Formula & Space group & Functional & Reflectance (450 nm) [%] & Reflectance (550 nm) [%] & Reflectance (633 nm) [%] & Reflectance (650 nm) [%] \\
\hline
BaSrIrO$_4$ & I4mm, No. 107 & r2SCAN meta-GGA & 15 & 17 & 14 & 13 \\
Ba$_3$Cu$_2$Zn$_2$Sb$_4$ & P-3m1, No. 164 & r2SCAN+rVV10 & 39 & 43 & 48 & 48 \\
CoNiPd$_2$As$_2$ & Ibam, No. 72 & r2SCAN meta-GGA & 44 & 46 & 49 & 49 \\
Sc$_{10}$RuAl$_3$ & P6$_3$/mmc, No. 194 & r2SCAN meta-GGA & 52 & 56 & 58 & 57 \\
Sr$_3$Au$_4$P$_2$ & C2/m, No. 12 & r2SCAN meta-GGA & 43 & 47 & 42 & 40 \\
K$_3$Li$_2$AlF$_9$ & P-3m1, No. 164 & r2SCAN meta-GGA & 2 & 1 & 1 & 1 \\
Hf$_2$Ni$_2$Rh$_4$B & I4/mmm, No. 139 & r2SCAN meta-GGA & 56 & 53 & 54 & 54 \\
HfTi$_4$Sn & P6/mmm, No. 191 & r2SCAN meta-GGA & 53 & 57 & 57 & 57 \\
SrCa$_2$Ir & Pnma, No. 62 & r2SCAN meta-GGA & 47 & 47 & 52 & 53 \\
TiRh4Ir & Cmmm & r2SCAN meta-GGA & 69 & 68 & 71 & 71 \\
Ba$_2$AgZn$_2$ & C2/m, No. 12 & r2SCAN meta-GGA & 56 & 63 & 68 & 69 \\
Sm$_3$Tl$_5$ & Cmcm, No. 63 & r2SCAN meta-GGA & 55 & 56 & 58 & 59 \\
Sc$_2$Ir$_2$Ga$_3$ & C2/m, No. 12 & r2SCAN meta-GGA & 45 & 44 & 49 & 50 \\
Rh$_6$Zn$_5$As & Immm, No. 71 & r2SCAN meta-GGA & 51 & 53 & 51 & 50 \\
Zr$_7$Bi$_2$ & P-62m, No. 189 & r2SCAN meta-GGA & 48 & 53 & 58 & 58 \\
YSnS & P4/nmm, No. 129 & r2SCAN meta-GGA & 34 & 38 & 54 & 54 \\